Calculated properties

C18H20CuN6O10 in P-1 by r2SCAN+rVV10 => ΔEf -0.40 eV per atom
Sc5AsTe5 in C2/m by r2SCAN+rVV10 => compression modulus 61 GPa